Computed values

Formula  Space group  Functional  Refractive index in the long-wavelength limit  Optical dielectric constant  Refractive index n (λ = 589 nm)  Birefringence in the long-wavelength limit  Birefringence (λ = 589 nm)  Direct optical absorption onset E$_{onset}$ at 1 μm⁻¹ [eV]
Rb$_{2}$Mg$_{3}$SiAs$_{4}$  C222  r2SCAN+rVV10 shifted to the HSE06 gap  2.63  6.91  3.08  0.130  0.124  2.07